Computed values

1. TlMnBr3 (space group Pnma): r2SCAN+U+rVV10 shifted to the HSE06 gap E_onset (direct absorption, α = 1/μm) 3.90 eV, calculated onset energy in excess of the band gap E_g 0.58 eV, E_onset (direct absorption, α = 10/μm) 4.63 eV, direct absorption coefficient at 589 nm 0.00 per μm, ideal solar cell efficiency for a 0.5 μm thick absorber with direct absorption only 0.1 %